DFT results

compound  space group  system  method  result
Ag2Al2TeS3  C2  -  AMSET without the carriers' screening of phonons (r²SCAN's bands fitted to HSE06's, with spin-orbit coupling)  mobility of electrons at 900 K by AMSET 44 cm²/(V s); peak power factor with electrons at 900 K by AMSET 5.5 μW/(cm K²); Seebeck coefficient with 10¹⁹ electrons per cm³ at 900 K by AMSET -260 μV/K; peak figure of merit with electrons at 900 K for an assumed lattice 0.37; mobility of electrons at 900 K by AMSET along the second-best axis 43 cm²/(V s); rate at which polar phonons scatter electrons in the pure crystal at 900 K 142.7 per ps
In3GaO6  R-3  -  AMSET without the carriers' screening of phonons (r²SCAN's bands fitted to HSE06's, with spin-orbit coupling)  mobility of electrons at 900 K by AMSET 27 cm²/(V s); peak power factor with electrons at 900 K by AMSET 2.9 μW/(cm K²); Seebeck coefficient with 10¹⁹ electrons per cm³ at 900 K by AMSET -238 μV/K; peak figure of merit with electrons at 900 K for an assumed lattice 0.21; mobility of electrons at 900 K by AMSET along the second-best axis 27 cm²/(V s); rate at which polar phonons scatter electrons in the pure crystal at 900 K 254.5 per ps
BiAl2Se4  P4/nnc  -  AMSET without the carriers' screening of phonons (r²SCAN's bands fitted to HSE06's, with spin-orbit coupling)  mobility of electrons at 900 K by AMSET 1 cm²/(V s); peak power factor with electrons at 900 K by AMSET 1.1 μW/(cm K²); Seebeck coefficient with 10¹⁹ electrons per cm³ at 900 K by AMSET -517 μV/K; peak figure of merit with electrons at 900 K for an assumed lattice 0.10; mobility of electrons at 900 K by AMSET along the second-best axis 1 cm²/(V s); rate at which polar phonons scatter electrons in the pure crystal at 900 K 664.5 per ps
BiMgO3  R3  -  AMSET without the carriers' screening of phonons (r²SCAN's bands fitted to HSE06's, with spin-orbit coupling)  mobility of electrons at 900 K by AMSET 2 cm²/(V s); peak power factor with electrons at 900 K by AMSET 1.9 μW/(cm K²); Seebeck coefficient with 10¹⁹ electrons per cm³ at 900 K by AMSET -433 μV/K; peak figure of merit with electrons at 900 K for an assumed lattice 0.16; mobility of electrons at 900 K by AMSET along the second-best axis 1 cm²/(V s); rate at which polar phonons scatter electrons in the pure crystal at 900 K 694.0 per ps
Ca2BiF  Cmcm  temperature: 900, bands: hse06, carriers: electrons, doping: 19  AMSET without the carriers' screening of phonons (r²SCAN's bands fitted to HSE06's, with spin-orbit coupling)  mobility of electrons at 900 K by AMSET 20 cm²/(V s); mobility of electrons at 900 K by AMSET along the second-best axis 18 cm²/(V s); share of polar phonons in the pure crystal's scattering of electrons at 900 K 98 %; rate at which polar phonons scatter electrons in the pure crystal at 900 K 260.4 per ps; mobility with 10¹⁹ electrons per cm³ at 900 K by AMSET 18 cm²/(V s); conductivity with 10¹⁹ electrons per cm³ at 900 K by AMSET 29 S/cm
AgBi2Se3Cl  C2/m  temperature: 900, bands: hse06, carriers: electrons, doping: 19  AMSET without the carriers' screening of phonons (r²SCAN's bands fitted to HSE06's, with spin-orbit coupling)  mobility of electrons at 900 K by AMSET 3 cm²/(V s); mobility of electrons at 900 K by AMSET along the second-best axis 1 cm²/(V s); share of polar phonons in the pure crystal's scattering of electrons at 900 K 90 %; rate at which polar phonons scatter electrons in the pure crystal at 900 K 445.1 per ps; mobility with 10¹⁹ electrons per cm³ at 900 K by AMSET 3 cm²/(V s); conductivity with 10¹⁹ electrons per cm³ at 900 K by AMSET 6 S/cm
Cu2AlBS4  I-4  -  AMSET without the carriers' screening of phonons (r²SCAN's bands fitted to HSE06's, with spin-orbit coupling)  mobility of electrons at 900 K by AMSET 38 cm²/(V s); peak power factor with electrons at 900 K by AMSET 23.2 μW/(cm K²); Seebeck coefficient with 10¹⁹ electrons per cm³ at 900 K by AMSET -374 μV/K; peak figure of merit with electrons at 900 K for an assumed lattice 0.80; mobility of electrons at 900 K by AMSET along the second-best axis 41 cm²/(V s); rate at which polar phonons scatter electrons in the pure crystal at 900 K 86.9 per ps
LuCuO3  Pnma  -  AMSET without the carriers' screening of phonons (r²SCAN's bands fitted to HSE06's, with spin-orbit coupling)  mobility of electrons at 900 K by AMSET 3 cm²/(V s); peak power factor with electrons at 900 K by AMSET 12.6 μW/(cm K²); Seebeck coefficient with 10¹⁹ electrons per cm³ at 900 K by AMSET -565 μV/K; peak figure of merit with electrons at 900 K for an assumed lattice 0.73; mobility of electrons at 900 K by AMSET along the second-best axis 2 cm²/(V s); rate at which polar phonons scatter electrons in the pure crystal at 900 K 386.4 per ps
Bi2CdO2Se2  P-4m2  temperature: 900, bands: hse06, carriers: electrons, doping: 19  AMSET without the carriers' screening of phonons (r²SCAN's bands fitted to HSE06's, with spin-orbit coupling)  mobility of electrons at 900 K by AMSET 18 cm²/(V s); mobility of electrons at 900 K by AMSET along the second-best axis 19 cm²/(V s); share of polar phonons in the pure crystal's scattering of electrons at 900 K 97 %; rate at which polar phonons scatter electrons in the pure crystal at 900 K 317.6 per ps; mobility with 10¹⁹ electrons per cm³ at 900 K by AMSET 17 cm²/(V s); conductivity with 10¹⁹ electrons per cm³ at 900 K by AMSET 28 S/cm
Cu2ZnSiSe3S  Cm  -  AMSET without the carriers' screening of phonons (r²SCAN's bands fitted to HSE06's, with spin-orbit coupling)  mobility of electrons at 900 K by AMSET 95 cm²/(V s); peak power factor with electrons at 900 K by AMSET 8.0 μW/(cm K²); Seebeck coefficient with 10¹⁹ electrons per cm³ at 900 K by AMSET -235 μV/K; peak figure of merit with electrons at 900 K for an assumed lattice 0.49; mobility of electrons at 900 K by AMSET along the second-best axis 97 cm²/(V s); rate at which polar phonons scatter electrons in the pure crystal at 900 K 77.5 per ps
Zn3In2Te6  R3  -  AMSET without the carriers' screening of phonons (r²SCAN's bands fitted to HSE06's, with spin-orbit coupling)  mobility of electrons at 900 K by AMSET 62 cm²/(V s); peak power factor with electrons at 900 K by AMSET 13.3 μW/(cm K²); Seebeck coefficient with 10¹⁹ electrons per cm³ at 900 K by AMSET -270 μV/K; peak figure of merit with electrons at 900 K for an assumed lattice 0.48; mobility of electrons at 900 K by AMSET along the second-best axis 76 cm²/(V s); rate at which polar phonons scatter electrons in the pure crystal at 900 K 100.6 per ps
Pb3(AsO4)2  C2/c  -  AMSET without the carriers' screening of phonons (r²SCAN's bands fitted to HSE06's, with spin-orbit coupling)  mobility of electrons at 900 K by AMSET 2 cm²/(V s); peak power factor with electrons at 900 K by AMSET 1.5 μW/(cm K²); Seebeck coefficient with 10¹⁹ electrons per cm³ at 900 K by AMSET -411 μV/K; peak figure of merit with electrons at 900 K for an assumed lattice 0.12; mobility of electrons at 900 K by AMSET along the second-best axis 2 cm²/(V s); rate at which polar phonons scatter electrons in the pure crystal at 900 K 976.1 per ps
BaMg2O3  Immm  -  AMSET without the carriers' screening of phonons (r²SCAN's bands fitted to HSE06's, with spin-orbit coupling)  mobility of electrons at 900 K by AMSET 4 cm²/(V s); peak power factor with electrons at 900 K by AMSET 2.8 μW/(cm K²); Seebeck coefficient with 10¹⁹ electrons per cm³ at 900 K by AMSET -372 μV/K; peak figure of merit with electrons at 900 K for an assumed lattice 0.18; mobility of electrons at 900 K by AMSET along the second-best axis 3 cm²/(V s); rate at which polar phonons scatter electrons in the pure crystal at 900 K 785.1 per ps
Na3SbO4  P2/c  -  AMSET without the carriers' screening of phonons (r²SCAN's bands fitted to HSE06's, with spin-orbit coupling)  mobility of electrons at 900 K by AMSET 6 cm²/(V s); peak power factor with electrons at 900 K by AMSET 1.6 μW/(cm K²); Seebeck coefficient with 10¹⁹ electrons per cm³ at 900 K by AMSET -316 μV/K; peak figure of merit with electrons at 900 K for an assumed lattice 0.13; mobility of electrons at 900 K by AMSET along the second-best axis 5 cm²/(V s); rate at which polar phonons scatter electrons in the pure crystal at 900 K 718.4 per ps
orthorhombic Sr2Si  Pnma  temperature: 900, carriers: electrons, doping: 19  AMSET, without screening, in r²SCAN with spin-orbit coupling  mobility of electrons at 900 K by AMSET 25 cm²/(V s); Seebeck coefficient with 10¹⁹ electrons per cm³ at 900 K by AMSET -317 μV/K; peak power factor with electrons at 900 K by AMSET 7.6 μW/(cm K²)
tetrarooseveltite (BiAsO4)  -  -  AMSET without the carriers' screening of phonons (r²SCAN's bands fitted to HSE06's, with spin-orbit coupling)  mobility of electrons at 900 K by AMSET 3 cm²/(V s); peak power factor with electrons at 900 K by AMSET 5.0 μW/(cm K²); Seebeck coefficient with 10¹⁹ electrons per cm³ at 900 K by AMSET -495 μV/K; peak figure of merit with electrons at 900 K for an assumed lattice 0.38; mobility of electrons at 900 K by AMSET along the second-best axis 3 cm²/(V s); rate at which polar phonons scatter electrons in the pure crystal at 900 K 658.9 per ps
calcium-ferrite-type CaCo2O4  -  -  AMSET without the carriers' screening of phonons (r²SCAN's bands fitted to HSE06's, with spin-orbit coupling)  mobility of electrons at 900 K by AMSET 1 cm²/(V s); peak power factor with electrons at 900 K by AMSET 5.0 μW/(cm K²); Seebeck coefficient with 10¹⁹ electrons per cm³ at 900 K by AMSET -660 μV/K; peak figure of merit with electrons at 900 K for an assumed lattice 0.42; mobility of electrons at 900 K by AMSET along the second-best axis 1 cm²/(V s); rate at which polar phonons scatter electrons in the pure crystal at 900 K 311.2 per ps
Zn5SeS4  I-4  temperature: 900, bands: hse06, carriers: electrons, doping: 19  AMSET without the carriers' screening of phonons (r²SCAN's bands fitted to HSE06's, with spin-orbit coupling)  mobility of electrons at 900 K by AMSET 53 cm²/(V s); mobility of electrons at 900 K by AMSET along the second-best axis 53 cm²/(V s); share of polar phonons in the pure crystal's scattering of electrons at 900 K 95 %; rate at which polar phonons scatter electrons in the pure crystal at 900 K 150.5 per ps; mobility with 10¹⁹ electrons per cm³ at 900 K by AMSET 45 cm²/(V s); conductivity with 10¹⁹ electrons per cm³ at 900 K by AMSET 72 S/cm
Mo2SbAs3O12  Pm  temperature: 900, bands: hse06, carriers: electrons, doping: 19  AMSET without the carriers' screening of phonons (r²SCAN's bands fitted to HSE06's, without spin-orbit coupling)  mobility of electrons at 900 K by AMSET 1 cm²/(V s); mobility of electrons at 900 K by AMSET along the second-best axis 2 cm²/(V s); share of polar phonons in the pure crystal's scattering of electrons at 900 K 65 %; rate at which polar phonons scatter electrons in the pure crystal at 900 K 597.8 per ps; mobility with 10¹⁹ electrons per cm³ at 900 K by AMSET 1 cm²/(V s); conductivity with 10¹⁹ electrons per cm³ at 900 K by AMSET 2 S/cm
CdZn4Se5  I-4  temperature: 900, bands: hse06, carriers: electrons, doping: 19  AMSET without the carriers' screening of phonons (r²SCAN's bands fitted to HSE06's, with spin-orbit coupling)  mobility of electrons at 900 K by AMSET 92 cm²/(V s); mobility of electrons at 900 K by AMSET along the second-best axis 92 cm²/(V s); share of polar phonons in the pure crystal's scattering of electrons at 900 K 95 %; rate at which polar phonons scatter electrons in the pure crystal at 900 K 116.8 per ps; mobility with 10¹⁹ electrons per cm³ at 900 K by AMSET 76 cm²/(V s); conductivity with 10¹⁹ electrons per cm³ at 900 K by AMSET 122 S/cm
zinc-blende CdS  F-43m  -  AMSET without the carriers' screening of phonons (r²SCAN's bands fitted to HSE06's, with spin-orbit coupling)  mobility of electrons at 900 K by AMSET 49 cm²/(V s); peak power factor with electrons at 900 K by AMSET 4.0 μW/(cm K²); Seebeck coefficient with 10¹⁹ electrons per cm³ at 900 K by AMSET -224 μV/K; peak figure of merit with electrons at 900 K for an assumed lattice 0.29; mobility of electrons at 900 K by AMSET along the second-best axis 49 cm²/(V s); rate at which polar phonons scatter electrons in the pure crystal at 900 K 169.8 per ps
Mg3CdO4  Pmn21  -  AMSET without the carriers' screening of phonons (r²SCAN's bands fitted to HSE06's, with spin-orbit coupling)  mobility of electrons at 900 K by AMSET 13 cm²/(V s); peak power factor with electrons at 900 K by AMSET 2.6 μW/(cm K²); Seebeck coefficient with 10¹⁹ electrons per cm³ at 900 K by AMSET -292 μV/K; peak figure of merit with electrons at 900 K for an assumed lattice 0.19; mobility of electrons at 900 K by AMSET along the second-best axis 13 cm²/(V s); rate at which polar phonons scatter electrons in the pure crystal at 900 K 313.1 per ps
AgZn3InS5  P1  -  AMSET without the carriers' screening of phonons (r²SCAN's bands fitted to HSE06's, with spin-orbit coupling)  mobility of electrons at 900 K by AMSET 45 cm²/(V s); peak power factor with electrons at 900 K by AMSET 4.3 μW/(cm K²); Seebeck coefficient with 10¹⁹ electrons per cm³ at 900 K by AMSET -241 μV/K; peak figure of merit with electrons at 900 K for an assumed lattice 0.31; mobility of electrons at 900 K by AMSET along the second-best axis 45 cm²/(V s); rate at which polar phonons scatter electrons in the pure crystal at 900 K 154.3 per ps
PbIn2S4  Pnma  -  AMSET without the carriers' screening of phonons (r²SCAN's bands fitted to HSE06's, with spin-orbit coupling)  mobility of electrons at 900 K by AMSET 2 cm²/(V s); peak power factor with electrons at 900 K by AMSET 4.0 μW/(cm K²); Seebeck coefficient with 10¹⁹ electrons per cm³ at 900 K by AMSET -479 μV/K; peak figure of merit with electrons at 900 K for an assumed lattice 0.30; mobility of electrons at 900 K by AMSET along the second-best axis 2 cm²/(V s); rate at which polar phonons scatter electrons in the pure crystal at 900 K 564.2 per ps
MgHgTe2  R3m  temperature: 900, carriers: electrons, doping: 19  AMSET, without screening, in r²SCAN with spin-orbit coupling  mobility of electrons at 900 K by AMSET 153 cm²/(V s); Seebeck coefficient with 10¹⁹ electrons per cm³ at 900 K by AMSET -141 μV/K; peak power factor with electrons at 900 K by AMSET 3.5 μW/(cm K²)
Ga4Se3S  P63mc  -  AMSET without the carriers' screening of phonons (r²SCAN's bands fitted to HSE06's, with spin-orbit coupling)  mobility of electrons at 900 K by AMSET 26 cm²/(V s); peak power factor with electrons at 900 K by AMSET 29.4 μW/(cm K²); Seebeck coefficient with 10¹⁹ electrons per cm³ at 900 K by AMSET -466 μV/K; peak figure of merit with electrons at 900 K for an assumed lattice 1.30; mobility of electrons at 900 K by AMSET along the second-best axis 30 cm²/(V s); rate at which polar phonons scatter electrons in the pure crystal at 900 K 126.5 per ps
double perovskite La2MgPtO6  -  -  AMSET without the carriers' screening of phonons (r²SCAN's bands fitted to HSE06's, with spin-orbit coupling)  mobility of electrons at 900 K by AMSET 1 cm²/(V s); peak power factor with electrons at 900 K by AMSET 2.4 μW/(cm K²); Seebeck coefficient with 10¹⁹ electrons per cm³ at 900 K by AMSET -560 μV/K; peak figure of merit with electrons at 900 K for an assumed lattice 0.20; mobility of electrons at 900 K by AMSET along the second-best axis 1 cm²/(V s); rate at which polar phonons scatter electrons in the pure crystal at 900 K 1059.9 per ps
Na3InO3  P21/c  temperature: 900, bands: hse06, carriers: electrons, doping: 19  AMSET without the carriers' screening of phonons (r²SCAN's bands fitted to HSE06's, with spin-orbit coupling)  mobility of electrons at 900 K by AMSET 8 cm²/(V s); mobility of electrons at 900 K by AMSET along the second-best axis 8 cm²/(V s); share of polar phonons in the pure crystal's scattering of electrons at 900 K 100 %; rate at which polar phonons scatter electrons in the pure crystal at 900 K 554.7 per ps; mobility with 10¹⁹ electrons per cm³ at 900 K by AMSET 7 cm²/(V s); conductivity with 10¹⁹ electrons per cm³ at 900 K by AMSET 12 S/cm
SrLaO2Br  Cmcm  -  AMSET without the carriers' screening of phonons (r²SCAN's bands fitted to HSE06's, with spin-orbit coupling)  mobility of electrons at 900 K by AMSET 3 cm²/(V s); peak power factor with electrons at 900 K by AMSET 2.0 μW/(cm K²); Seebeck coefficient with 10¹⁹ electrons per cm³ at 900 K by AMSET -396 μV/K; peak figure of merit with electrons at 900 K for an assumed lattice 0.16; mobility of electrons at 900 K by AMSET along the second-best axis 4 cm²/(V s); rate at which polar phonons scatter electrons in the pure crystal at 900 K 1206.2 per ps
BaSnGe3O9  P-6c2  -  AMSET without the carriers' screening of phonons (r²SCAN's bands fitted to HSE06's, with spin-orbit coupling)  mobility of electrons at 900 K by AMSET 6 cm²/(V s); peak power factor with electrons at 900 K by AMSET 1.9 μW/(cm K²); Seebeck coefficient with 10¹⁹ electrons per cm³ at 900 K by AMSET -315 μV/K; peak figure of merit with electrons at 900 K for an assumed lattice 0.14; mobility of electrons at 900 K by AMSET along the second-best axis 6 cm²/(V s); rate at which polar phonons scatter electrons in the pure crystal at 900 K 699.4 per ps
SnGeO3  R-3  -  AMSET without the carriers' screening of phonons (r²SCAN's bands fitted to HSE06's, with spin-orbit coupling)  mobility of electrons at 900 K by AMSET 3 cm²/(V s); peak power factor with electrons at 900 K by AMSET 8.1 μW/(cm K²); Seebeck coefficient with 10¹⁹ electrons per cm³ at 900 K by AMSET -520 μV/K; peak figure of merit with electrons at 900 K for an assumed lattice 0.54; mobility of electrons at 900 K by AMSET along the second-best axis 4 cm²/(V s); rate at which polar phonons scatter electrons in the pure crystal at 900 K 473.4 per ps
MgZn2Se3  Imm2  -  AMSET without the carriers' screening of phonons (r²SCAN's bands fitted to HSE06's, with spin-orbit coupling)  mobility of electrons at 900 K by AMSET 62 cm²/(V s); peak power factor with electrons at 900 K by AMSET 4.6 μW/(cm K²); Seebeck coefficient with 10¹⁹ electrons per cm³ at 900 K by AMSET -218 μV/K; peak figure of merit with electrons at 900 K for an assumed lattice 0.32; mobility of electrons at 900 K by AMSET along the second-best axis 61 cm²/(V s); rate at which polar phonons scatter electrons in the pure crystal at 900 K 146.0 per ps